- RuOsP$_4$(110) surface (P2/m), t$_{film}$ = 5.0 Å: r²SCAN conduction band minimum below the vacuum level 4.65 eV
- AlZnPdBa(11$\bar{2}$0) surface (R3m), t$_{film}$ = 8.7 Å: r²SCAN surface formation energy 0.84 J/m²
- ZrHf$_3$MgN$_5$ (Cm): GGA-PBEsol volume 11.2 A^3/atom
- AlB$_3$N$_2$P$_2$ (Cm), 2D sheet, 1-layer-thick film: rev-vdW-DF2 formation enthalpy -0.32 eV atom⁻¹
- CdGePAs (I212121): GGA-PBEsol Hill-averaged shear modulus G$_H$ 32.90 GPa, Young's modulus (Voigt–Reuss–Hill average) 84.98 GPa, Poisson's ratio (Hill) 0.291, polycrystalline longitudinal elastic wave velocity v$_l$ 4.664 km/s, polycrystalline shear wave velocity 2.531 km/s, Debye temperature from elastic wave velocities 293.5 K
- ordered AlP$_{0.8}$Sb$_{0.2}$ (I$\bar{4}$): HSE calculated direct band gap 2.339 eV, directional harmonic mean hole mass ⟨1/m$_h$*⟩⁻¹ 0.336 m_0
- ordered In$_{0.75}$Ga$_{0.25}$Se$_{0.75}$S$_{0.25}$, 2D sheet: HSE cell length a 3.932 angstrom, unit cell dimension b 6.806 angstrom, thickness excluding van der Waals radii 5.204 angstrom
- Sn$_3$Pt$_2$Sc$_3$(10$\bar{1}$0) surface (P$\bar{6}$2m), t$_{film}$ = 12.8 Å: HISS calculated E$_{gap}$ 0.00 eV
- W2TiMoS8 (P3m1, #156), Sb(Mo) center, 1/4 substitution: HSE06+D3(BJ) (remark: doubtful: it includes the strain energy of another functional's geometry) energy of substitution 5.82 eV
- BeRb$_4$P$_2$, film with its surfaces parallel to the (11$\bar{2}$0) planes, ~9 Å thick, indexed on the ordered crystal's axes, outermost Be replaced by Cd: GGA-PBEsol calculated direct band gap 0.374 eV
- ordered MgS$_{0.5}$Se$_{0.5}$(100) surface (Pmmn), t$_{film}$ = 9.4 Å: TPSS conduction band minimum below the vacuum level 3.52 eV
- Ti$_2$ScN$_3$(010) surface (Immm), t$_{film}$ = 6.4 Å: GGA-PBEsol WF 2.75 eV